Within r2SCAN+rVV10, LiCaCuSnS4 (I-4) is found to have a bulk elastic modulus of 35 GPa.

Within r2SCAN+U+rVV10, CuGeO3 (Pmmn) is found to have a bulk elastic modulus of 68 GPa. When CuGeO3 (Pmma) is measured, the bulk modulus is 40 GPa.

Be4HfN4 (R3m) was studied in DFT-r2SCAN, where its bulk elastic modulus equals 210 GPa.

Ti3Fe3Al2 (R-3m) was studied in DFT-r2SCAN, where its bulk elastic modulus equals 126 GPa.

Within DFT-r2SCAN, Nd2Ir2O7 (Imm2) is found to have a bulk elastic modulus of 183 GPa.

Within DFT-r2SCAN, La5Th3Ge6 (Amm2) is found to have a bulk elastic modulus of 67 GPa.

Within DFT-r2SCAN, Y2GaSn (P21/m) is found to have a bulk elastic modulus of 72 GPa.

Ra3SnSi3Se (C2/m) was studied in r2SCAN+rVV10, where its bulk elastic modulus equals 34 GPa.

La8SiTe4S3 (R-3m) was studied in r2SCAN+rVV10, where its bulk elastic modulus equals 67 GPa.

Zr3Ti6SbO20 (P1) was studied in DFT-r2SCAN, where its bulk elastic modulus equals 174 GPa.

Ti6V7C12 (R-3) was studied in DFT-r2SCAN, where its bulk elastic modulus equals 271 GPa.

SrNiO3 (Pbca) was studied in r2SCAN+U, where its bulk elastic modulus equals 96 GPa.

TiTa6V12WS38 (P1) was studied in DFT-r2SCAN, where its bulk elastic modulus equals 38 GPa.

Mg3In4Al3SnSbN12 (P1) was studied in DFT-r2SCAN, where its bulk elastic modulus equals 151 GPa.

KGaAl4O2N4 (I-4m2) was studied in r2SCAN+rVV10, where its bulk elastic modulus equals 145 GPa.

NaLiO (Pnma) was studied in DFT-r2SCAN, where its bulk elastic modulus equals 46 GPa.

V2Mo2O11 (P-1) was studied in DFT-r2SCAN, where its bulk elastic modulus equals 82 GPa.

Within r2SCAN+U, Cu5AuGe5BO18 (P1) is found to have a bulk elastic modulus of 71 GPa.

Within DFT-r2SCAN, ZrNbFe3Rh (R3m) is found to have a bulk elastic modulus of 170 GPa.

InMo3Te3 (P63/m) was studied in DFT-r2SCAN, where its bulk elastic modulus equals 37 GPa.

Within DFT-r2SCAN, NbRuSi2 (Immm) is found to have a bulk elastic modulus of 220 GPa.

Within r2SCAN+rVV10, CdGeI4 (P-3m1) is found to have a bulk elastic modulus of 19 GPa.

CmC2 (Cmcm) was studied in DFT-r2SCAN, where its bulk elastic modulus equals 157 GPa.

TiNb2WMoTc2 (Pnma) was studied in DFT-r2SCAN, where its bulk elastic modulus equals 241 GPa.